Calculated properties

* gas-phase dissociative ionization e⁻ + InH2Ph → InHPh⁺ + H + 2 e⁻: B2GP-PLYP-D3(BJ)//ωB97X-D3(BJ) (remark: not checked against measurements) thermochemical threshold at 0 K 9.03 eV
* CaF2-type nickel disilicide: r2SCAN (remark: not checked against measurements) ρ₀λ product (constant mean free path approximation) 13.8 ×10⁻¹⁶ Ω m²
* interstitial F atom at the (210) boundary of a Σ5 [001] symmetric tilt bicrystal of CsCl-type RuAl, solute coverage of 0.84 nm⁻²: PBEsol + Landauer transport (remark: the same calculation in r2SCAN missed its lab check on pure metals' clean boundaries; may not be converged; the boundary changed form in its last relaxation) solute contribution to the specific grain boundary resistance 0.070 fΩ m², specific resistance (resistance × area) 1.76 fΩ m², average electron reflection coefficient 70.2 %, ballistic Landauer conductance per unit area 0.3980 ×10¹⁵ S/m²
* gas-phase ion-pair formation e⁻ + AsH2(OiPr) → AsH(OiPr)⁺ + H⁻ + e⁻: B2GP-PLYP-D3(BJ)//ωB97X-D3(BJ) (remark: not checked against measurements) thermochemical threshold at 0 K 9.95 eV
* Si on C's site near the interface of SiO2 on 4H-SiC(1-100), 0.2 Å into the amorphous SiO2 from interface 1, at a site bonded to 1 O + 3 Si: HSE06 (remark: one site in one model; this method missed its lab check) U_eff (q = 0) 3.13 eV, U_eff (q = -1) 0.36 eV
* a 3-atom Au cluster on θ-TaN(0001), with a full layer of NH in the places of the next N, lowest form found, unreacted with the surface: r²SCAN+rVV10 (remark: this method missed its lab check; the program warned about an electronic state; the slab's magnetism may be an artefact; an idealized termination) binding energy per atom relative to isolated adatoms (positive = bound) 0.86 eV, energy to remove one atom from the cluster as an isolated adatom 1.32 eV, formation energy per atom with respect to bulk metal 1.64 eV, binding energy per atom relative to free atoms (positive = bound) 2.18 eV
* gas-phase reaction e + GeH2Br → GeH2 + Br⁺ + 2e: PBE0-D3(BJ)//ωB97X-D3(BJ) (remark: not checked against measurements) thermochemical threshold at 0 K 14.35 eV
* MoBr4/β-Mo2N(001) (mixed Mo/N termination): detailed balance with unit sticking on r²SCAN+rVV10//rev-vdW-DF2 (remark: the same calculation in rev-vdW-DF2 missed its lab check on binding energies; may include the slab's own magnetism) log10 of the rate constant for desorption in s⁻¹ at 200 °C -51.5, log10 of the rate constant for desorption in s⁻¹ at 300 °C -39.3, log10 of the rate constant for desorption in s⁻¹ at 400 °C -30.7